{"formula": "ZrN", "sg": "Fm-3m", "case": "random substitution of zirconium by copper, Zr-site fraction 24%, overall site fraction 12.0/100", "xc": "GGA-PBEsol", "remark": "the lattice partly rebuilt itself on relaxing; not fully relaxed", "shortest distance from Cu to the nearest Cu [Å]": 2.35, "shortest distance from Cu to the nearest Zr [Å]": 2.65, "shortest distance from Cu to the nearest N [Å]": 1.81, "shortest distance from Zr to the nearest Zr [Å]": 3.06, "shortest distance from Zr to the nearest N [Å]": 2.05, "shortest distance from N to the nearest N [Å]": 2.85}
{"formula": "Ir", "sg": "Fm-3m", "case": "random substitution of iridium by copper, defect-to-lattice-site ratio 5.8:100", "xc": "GGA-PBEsol", "shortest distance from Cu to the nearest Cu [Å]": 2.61, "shortest distance from Cu to the nearest Ir [Å]": 2.67, "shortest distance from Ir to the nearest Ir [Å]": 2.66}
{"formula": "Ta", "sg": "Im-3m", "case": "random substitution of tantalum by copper, defect-to-lattice-site ratio 6.0:100", "xc": "GGA-PBEsol", "shortest distance from Cu to the nearest Cu [Å]": 2.69, "shortest distance from Cu to the nearest Ta [Å]": 2.70, "shortest distance from Ta to the nearest Ta [Å]": 2.74}